- interstitial O near the a-SiO₂/a-InGaZnO₄ interface, within amorphous InGaZnO₄ at 4.7 Å from interface 1, bonding changes from 1 In + 1 O + 1 Zn at charge +2 to 1 Ga + 1 In + 1 Zn at charge -2: HSE06 hybrid DFT (remark: one site in one model; not converged with the cell's size; its depth differs with its charge; this method missed its lab check) ε(+2/+1) − E_VBM, a-InGaZnO₄ 1.06 eV, thermodynamic transition level (+2/+1), energy below the conduction band minimum of amorphous InGaZnO₄ 1.56 eV, ε(+2/+1) − E_VBM, a-SiO₂ 1.43 eV, thermodynamic transition level (+2/+1), energy below the conduction band minimum of amorphous SiO₂ 6.05 eV, ε(+1/0) − E_VBM, a-InGaZnO₄ 1.28 eV, thermodynamic transition level (+1/0), energy below the conduction band minimum of amorphous InGaZnO₄ 1.35 eV